formula	symmetry	case	theory	result
InAl4As3Sb2(100) surface	C2, No. 5	thickness t = 4.7 Å	HSE06 hybrid DFT	specific surface energy 1.17 J m-2
AgGa4Al3	P-1, No. 2	neutral Ga vacancy (12-fold site), 32-atom simulation cell	r2SCAN meta-GGA	density of states within about 0.4 eV of the Fermi energy 0.379 states/eV per atom